Calculated properties

Compound & Space group & Theory & Remark & Result \\
\hline
Bi3O3S & R-3 & HSE06 + SOC & - & undoped Seebeck coefficient (a, 300 K) -19 μV/K; undoped Seebeck coefficient (a, 600 K) -28 μV/K; undoped Seebeck coefficient (a, 900 K) -28 μV/K; undoped Seebeck coefficient (c, 300 K) 56 μV/K; undoped Seebeck coefficient (c, 600 K) 72 μV/K; undoped Seebeck coefficient (c, 900 K) 78 μV/K \\
rock-salt HoAs & - & DFT-HSE06 & - & undoped Seebeck coefficient (300 K) -6 μV/K; undoped Seebeck coefficient (600 K) -10 μV/K; undoped Seebeck coefficient (900 K) -14 μV/K \\
Y2CH2 & P-3m1 & r2SCAN + SOC & The undoped crystal's own electrons and holes change the coefficient by 10 μV/K or more up to 10²⁰ per cm³ at 300 K, up to 10²⁰ at 600 K and up to 10²⁰ at 900 K, and the second set's often at heavier doping and lower temperature too. Those values, of which some even have their sign reversed, hang on the overlap, and on giving electrons and holes the same relaxation time. r2SCAN can close a real gap. HSE06 gives these bands no gap & undoped Seebeck coefficient (300 K) -27 μV/K; undoped Seebeck coefficient (600 K) -40 μV/K; undoped Seebeck coefficient (900 K) -45 μV/K \\
CdC6O4Cl2·3H2O & C2/c & r2SCAN + SOC & The undoped crystal's own electrons and holes change the coefficient by 10 μV/K or more up to 10¹⁸ per cm³ at 900 K, and the second set's often at heavier doping and lower temperature too. Those values hang on the gap, and on giving electrons and holes the same relaxation time. r2SCAN usually makes a gap too narrow. HSE06 gives these bands a gap of 2.11 eV; The holes are so heavy that they may hop rather than move in bands, which the calculation assumes & undoped Seebeck coefficient (best conducting, 900 K) 615 μV/K; undoped Seebeck coefficient (second, 900 K) -649 μV/K; undoped Seebeck coefficient (third, 900 K) 765 μV/K \\
Ba2Sn & Pnma & HSE06 + SOC & - & undoped Seebeck coefficient (c, 300 K) -142 μV/K; undoped Seebeck coefficient (c, 600 K) -156 μV/K; undoped Seebeck coefficient (c, 900 K) -193 μV/K \\
Cu2GaAlSe2S2 & C2 & r2SCAN + SOC & - & undoped Seebeck coefficient (best conducting, 900 K) -549 μV/K; undoped Seebeck coefficient (second, 900 K) -552 μV/K; undoped Seebeck coefficient (third, 900 K) -574 μV/K \\
Ba2ZnAs2 & Ibam & HSE06 + SOC & - & undoped Seebeck coefficient (600 K) -4 μV/K; undoped Seebeck coefficient (900 K) 11 μV/K \\
PbS3 & P21/m & HSE06 + SOC & - & undoped Seebeck coefficient (third, 300 K) -416 μV/K; undoped Seebeck coefficient (third, 600 K) -70 μV/K; undoped Seebeck coefficient (third, 900 K) 78 μV/K \\